With binary-encounter-Bethe (BEB) theory on Hartree-Fock orbitals with an ωB97M-V threshold, we obtain for gaseous AuBr3 (name: gold tribromide) (remark: not checked against measurements; its ionization threshold is unsure; Hartree-Fock's electronic state may differ from DFT's) a total electron impact ionisation cross-section at 10 eV of 0.00406 Å², a total electron impact ionisation cross-section at 12 eV of 0.546 Å², a total electron impact ionisation cross-section at 15 eV of 2.90 Å², a total electron impact ionisation cross-section at 20 eV of 6.76 Å², a total electron impact ionisation cross-section at 30 eV of 11.7 Å² and a total electron impact ionisation cross-section at 50 eV of 15.5 Å².

With r2SCAN+rVV10, we obtain for the reaction NH2* + H* → NH3(g) (recombinative desorption) at two neighbouring top atoms (Ga-NH2 and Ga-H) on otherwise hydrogen-covered (0001) face of GaN subjected to +3.0% strain parallel to the surface (0.75 ML H coverage, 1.11 nm² surface cell) (remark: not checked against measurements) a reaction energy with products at infinite separation of 2.59 eV, an E$_{rxn}$, adsorbed final state, no desorption of 0.74 eV and a desorption energy of the gaseous product of 1.85 eV.

Calculations on the initial uptake of bis(cyclopentadienyl)dihydridomolybdenum after the inhibitor (dimethylamino)trimethylsilane (100 Pa; a full layer wherever it stays) on uncovered Mo(110) vs. NH$_{2}$/NH-terminated amorphous Si$_{3}$N$_{4}$ (4.3 and 4.3 per nm² respectively) (precursor pressure at the surface 10 Pa) with transition-state theory on r2SCAN+rVV10 (no better than guessing on published processes) (remark: this method missed its lab check on sticking probabilities; first steps on ideal surfaces, not a film's selectivity; one patch of a glass that a learned potential made; the slab has a lower form; this approach missed its lab check on selectivity; uptake on Mo(110) is rough) yield a log10[uptake rate on Mo(110) / uptake rate on Si$_{3}$N$_{4}$] at 150 °C of 16.2, a log10[uptake rate on Mo(110) / uptake rate on Si$_{3}$N$_{4}$] at 250 °C of 13.2 and a log10[uptake rate on Mo(110) / uptake rate on Si$_{3}$N$_{4}$] at 350 °C of 11.2.

With PBEsol ΔSCF on r2SCAN+rVV10 geometries, we obtain for a surface O atom (bonded to 3 Al, and to Mg of the adsorbate; 2.6 Å below the adsorbate-free surface's top heavy atom; one of 2 alike) beside intact adsorbed MgCp2 on a-Al$_{2}$O$_{3}$ (7.2 OH/nm²) (at a coverage of 0.90/nm²) (remark: its lab check passed, but had no case like this; one small patch, and a learned potential made the glass; the surface is metastable, as it has a lower form; partly dissociated, with a bond stretched by over 18%; a bond of the surface opens) an O 1s core-level binding energy (CLBE, from the surface's pre-adsorption vacuum level, aligned to one measured peak) of 535.89 eV and an O 1s core-level shift with respect to the substrate line of -0.15 eV.

Calculations on Cu3Au-type TiZn$_{3}$ with optB88-vdW//rev-vdW-DF2 (remark: not checked against measurements) yield a heat of formation at 298 K from harmonic phonons of -0.204 eV per atom.

Calculations on the gas-phase ion-pair formation e⁻ + SiMe3(NMe2) → SiMe3⁺ + NMe2⁻ + e⁻ with r2SCAN-D4//ωB97X-D3(BJ) (remark: not checked against measurements) yield a thermodynamic threshold (T = 0 K) of 9.59 eV.

With optB88-vdW//PBE0-D3(BJ), we obtain for the gas-phase reaction CH2CHCHCCH2 → CH2CCHCCH + H2 (remark: the same calculation in ωB97M-V missed its lab check on main-group barriers) an activation enthalpy at 298 K (one step) of 315.6 kJ mol⁻¹.

Calculations on SiH2I adsorbed on Si/Ti-terminated Ti5Si3(0001) with r2SCAN+rVV10//rev-vdW-DF2 (remark: the same calculation in rev-vdW-DF2 missed its lab check; run without spin, with rev-vdW-DF2's change with spin added; the program warned about an electronic state) yield a formation energy relative to SiH$_{4}$(g), HI(g) and H$_{2}$(g) of -3.42 eV.